Computed values

ZnSnS₂ [#160], at 1 gigapascals | r²SCAN+rVV10 | lowest zone-centre optic mode frequency (negative when imaginary) 44.93 cm^-1